{"formula": "MgIn2GeN4", "sg": "No. 6", "xc": "LDA", "average electron effective mass [m_e]": 0.09}
{"formula": "Cs2RbInF4", "sg": "No. 10", "xc": "WC", "average electron effective mass [m_e]": 0.63}
{"formula": "Ag3NbSe2Te2", "sg": "No. 35", "xc": "r²SCAN", "remark": "doubtful", "average electron effective mass [m_e]": 1.06}
{"formula": "Ba3CaFe2O9", "sg": "No. 164", "xc": "HSE", "remark": "not the ground state", "average electron effective mass [m_e]": 0.47}
{"formula": "NbIrPb", "sg": "No. 216", "xc": "HSE", "average electron effective mass [m_e]": 0.27}
{"formula": "SrAl2Ga2S7", "sg": "No. 2", "xc": "LDA", "average electron effective mass [m_e]": 0.33}
{"formula": "AgH4MoNSe4", "sg": "I-4", "xc": "r²SCAN+D3(BJ)", "average electron effective mass [m_e]": 2.60}
{"formula": "NaTlCdTe2", "sg": "C2/m", "xc": "r²SCAN", "average electron effective mass [m_e]": 0.29}
{"formula": "TiSi2C3", "sg": "Pmm2", "xc": "r²SCAN", "remark": "doubtful", "average electron effective mass [m_e]": 0.53}
{"formula": "Cs2NaLi3F6", "sg": "No. 5", "xc": "r²SCAN+D3(BJ)-ATM", "average electron effective mass [m_e]": 0.55}
{"formula": "Cd2Mg4SOTe4", "sg": "No. 5", "xc": "mBJ", "average electron effective mass [m_e]": 0.26}
{"formula": "Rb2Na2TiTe4", "sg": "No. 21", "xc": "GGA-PBEsol", "remark": "doubtful", "average electron effective mass [m_e]": 1.60}
{"formula": "ordered CsSnBr0.5Cl2.5", "sg": "No. 8", "xc": "r²SCAN+rVV10", "average electron effective mass [m_e]": 0.91}
{"formula": "RbKAuSb", "sg": "No. 40", "xc": "r²SCAN-L", "average electron effective mass [m_e]": 0.44}
{"formula": "Cs3FBr2", "sg": "No. 164", "xc": "r²SCAN", "average electron effective mass [m_e]": 0.40}
{"formula": "Cs2LiRhCl6", "sg": "No. 164", "xc": "r²SCAN+D3(BJ)+SOC", "remark": "doubtful", "average electron effective mass [m_e]": 1.99}